clean α-Al2O3(0001) surface, surface Al atom (bonded to 3 O, and to N of the adsorbate; 0.3 Å above the adsorbate-free surface's top heavy atom) beside intact adsorbed N2H4, θ = 0.73 nm⁻²
functional: PBEsol ΔSCF on r2SCAN+rVV10 geometries
remark: its calibration, in a metal, may not carry over
BE(Al 2p3/2) relative to E_vac of the surface prior to adsorption (single-line experimental calibration): 78.21 eV